First-principles data

## surface reaction MoI_ad → Mo_ad + I_ad on Si/Mo(110) (Si precoverage 14.3 atoms nm⁻²), 1.12 nm² surface supercell
harmonic transition-state theory on optB88-vdW//rev-vdW-DF2 results
remark: the same calculation in rev-vdW-DF2 missed its lab check on clean surfaces' barriers; the surface itself rearranges; the layer rearranges into a higher form than its reference, and a lower one may exist
log10 of the reverse rate coefficient in s⁻¹ per surface site at 300 °C, for unit coverages of the reacting species: 13.1

## SiCl$_{2}$(ads) → SiCl(ads) + Cl(ads) on Si-terminated tetragonal MoSi$_{2}$(112)
harmonic transition-state theory on RPBE//rev-vdW-DF2 results
remark: the surface itself rearranges
log10 of the reverse rate coefficient in s⁻¹ per surface site at 300 °C, for unit coverages of the reacting species: 6.2

## breakdown of Ru(PF$_{3}$)$_{5}$ already adsorbed on ruthenium (0001) into Ru(PF$_{3}$)$_{4}$* and PF$_{3}$*
harmonic transition-state theory on RPBE//rev-vdW-DF2 results
remark: the saddle is mainly another motion than the bond's breaking
log10 of the reverse rate coefficient in s⁻¹ per surface site at 300 °C, for unit coverages of the reacting species: -12.5
log10 of the reactive sticking coefficient at 300 °C: -25.2

## CH$_{3}$CH$_{2}$CH$_{3}$* → CH$_{3}$CH$_{2}$CH$_{2}$* + H* on the Si-terminated C54-TiSi$_{2}$(111) surface
harmonic transition-state theory on RPBE//rev-vdW-DF2 results
log10 of the reverse rate coefficient in s⁻¹ per surface site at 300 °C, for unit coverages of the reacting species: 2.4
log10 of the reactive sticking coefficient at 300 °C: -18.7

## loss of one O atom from adsorbed O$_{3}$ to the Rh(111) surface, leaving O$_{2}$* and O*, at a chlorine precoverage of 4.0 atoms per nm², 1.01 nm² surface supercell
harmonic transition-state theory on optB88-vdW//rev-vdW-DF2 results
remark: the same calculation in rev-vdW-DF2 missed its lab check on clean surfaces' barriers; a stray imaginary mode, so a lower structure may lie near; no saddle was found on the path
log10 of the reverse rate coefficient in s⁻¹ per surface site at 300 °C, for unit coverages of the reacting species: -6.3
log10 of the reactive uptake coefficient at 300 °C, excluding site blocking by the layer: 0.0